vdW-DF2 run on ScTiNi [Pnma] (remark: doubtful: it includes the strain energy of another functional's geometry) finished: ΔE_f = -0.38 eV/atom
PBEsol run on V-Mn-Al compound VMnAl2 [F-43m], (1 1 0) surface, t_film = 8.3 Å (remark: doubtful) finished: E_vac − E_F = 4.64 eV
PBEsol run on Ta5Sn [Cmmm] finished: calculated energy gap = 0.00 eV
HSE06 run on Rb2ZnAsH(1 0 0) surface [P21/m], t_film = 13.4 Å finished: film thickness (nucleus to nucleus) = 10.86 angstrom, minimum atomic pair distance r_min = 1.709 angstrom
LDA run on Mg-Ga-Sn compound Mg4GaSn5 [P4/mmm] (remark: doubtful: it includes the strain energy of another functional's geometry) finished: ΔE_f = -0.03 eV/atom
r2SCAN run on BeHgS2 (beryllium mercury sulfide) [Pmn21], (1 0 0) surface, t_film = 7.4 Å finished: surface energy per unit area = 0.28 J/m2
HSE03 run on filled β-Mn-type Mo3Pd2N(0 0 1) surface, t_film = 5.1 Å finished: calculated energy gap = 0.00 eV
r2SCAN+D3(BJ) run on TaMoS4 [P1], neutral S vacancy (site 4 of 4), 36-atom cell finished: mean outward relaxation of the nearest neighbours around the defect = 0.170 angstrom, maximum atomic displacement in the host lattice = 0.397 angstrom
HSE06 run on Ga4GeSb2Te(1 0 0) surface [I-42m], t_film = 6.0 Å finished: valence band maximum below the vacuum level = 4.98 eV
HISS run on Nb3Mo9S6As2Se16 [P321], dopant pair: middle (remark: doubtful: it includes the strain energy of another functional's geometry) finished: pairwise interaction energy ΔE_int (positive = repulsive) = 0.056 eV
SCAN run on ZrGeO4 [P4/nbm] (remark: doubtful: it includes the strain energy of another functional's geometry) finished: ΔE_f = -2.82 eV/atom
r2SCAN run on ordered Mg0.5Cd0.25Zn0.25S(0 1 0) surface [Cm], t_film = 9.9 Å finished: average nearest-neighbour interatomic distance = 2.370 angstrom, film thickness (nucleus to nucleus) = 8.391 angstrom, minimum atomic pair distance r_min = 2.245 angstrom
r2SCAN+rVV10 run on orthorhombic CuGeO3, Ge-site Pd, with 25% palladium (remark: not the ground state; doubtful: the cells may differ in a second way, such as a distortion that only some of them made, so their differences needn't come from the stated change) finished: calculated electronic gap between occupied and empty levels = 0.000 eV
r2SCAN+rVV10 run on TaMoN (tantalum molybdenum nitride) [P4/nmm], Ta-site Ca, 1/8 substitution finished: substitutional energy = 0.37 eV
PBEsol run on Fe-Zn-Al compound Fe2ZnAl [I4/mmm], neutral Fe antisite on the Al site, 36-atom host supercell finished: average DOS within approximately ±0.4 eV of the Fermi level = 0.745 states/eV per atom, spin polarization ratio near the Fermi energy = -53.94 %, total magnetic moment per cell = 39.55 Bohr magnetons, highest spin magnetic moment among all atomic sites = 2.366 Bohr magnetons
SevenNet-0 (machine-learned potential) run on SrZnO2 (strontium zinc oxide) [Pnma], (0 1 0) surface, t_film = 5.0 Å finished: surface energy per unit area = 1.21 J/m2
HSE06 run on Sr3Al2Hf3O12 (strontium aluminum hafnium oxide) [R3], neutral Hf antisite on the Al site (site 2 of 2), 40-atom host supercell (remark: doubtful: the moment doesn't fit the electron count, so bands are partly filled on this k-mesh) finished: calculated largest spacing between adjacent energy levels near the Fermi level = 5.615 eV, calculated electronic gap between occupied and empty levels = 0.000 eV, total magnetic moment per cell = 0.750 Bohr magnetons, highest spin magnetic moment among all atomic sites = 0.082 Bohr magnetons
r2SCAN run on ordered CdSnSe0.5STe0.5 [P4mm] finished: cell volume per atom = 25.6 Å^3/atom
HISS run on Ti3SiGe2 [P63/mmc], Ti-site Nb (next to 6 Ge), 1/18 substitution finished: average DOS within approximately ±0.4 eV of the Fermi level = 0.240 states/eV per atom
r2SCAN+D4 run on Rb6AlSb3 (rubidium aluminum antimonide) [P21/m], neutral Sb vacancy (8-fold site), 40-site supercell, all Δμ = 0 relative to the elemental phases (remark: doubtful: it includes the strain energy of another functional's geometry) finished: defect formation enthalpy ΔH_f = 2.83 eV
LDA run on MnRh6Al5 [Cmmm], (010) surface, 6.3 Å film finished: average DOS within approximately ±0.2 eV of the Fermi level = 0.649 states/eV per atom, highest spin magnetic moment among all atomic sites = 3.327 Bohr magnetons
r2SCAN run on Zr-Sn compound Zr8Sn [I4/mmm], (1 1 0) surface, t_film = 20.4 Å finished: E_vac − E_F = 3.97 eV
GAM run on Co-Pt-Ni compound Co2Pt3Ni4 [C2/m], neutral Pt vacancy (next to 3 Co, 7 Ni and 2 Pt), 36-site supercell, all Δμ = 0 relative to the elemental phases (remark: doubtful: it includes the strain energy of another functional's geometry) finished: defect formation enthalpy ΔH_f = 2.10 eV
r2SCAN+D3(BJ) run on Mg8Bi [I4/mmm] finished: ΔE_f = -0.03 eV/atom